Simulation summary

monoclinic HfO2 (space group P21/c), N on O's site next to a vacancy of O, on the O site with 3 Hf neighbours at a mean 2.08 Å and the O site with 3 Hf neighbours at a mean 2.08 Å, net spin 1 μB at charge +2 and 0 μB at charge +1, in a metastable form at charge +1
functional: HISS
remark: one charge is never the lowest (negative U); such barriers missed their lab check, and real ones can be far lower
classical barrier to electron trapping by the defect in charge state +2, from configuration-coordinate curves: 1.60 eV
electron capture barrier from Marcus theory (initial charge state +2): 1.44 eV

reaction AlH(CH3)2* → AlH(CH3)* + CH3* on Al-terminated γ-TiAl(110) precovered with 4.4 N(CH3)2 per nm², cell cross-section 1.37 nm^2
functional: harmonic transition-state theory on optB88-vdW//rev-vdW-DF2
remark: the same calculation in rev-vdW-DF2 missed its lab check on clean surfaces' barriers; the layer rearranges into a higher form than its reference, and a lower one may exist; an adsorbed state may be short-lived; only an estimate, as no saddle converged; further bonds break past the saddle
log₁₀ of the forward rate constant k<sub>f</sub> (s⁻¹) at 200 °C: 5.6
log₁₀ of the forward rate constant k<sub>f</sub> (s⁻¹) at 300 °C: 6.7
log₁₀ of the forward rate constant k<sub>f</sub> (s⁻¹) at 400 °C: 7.6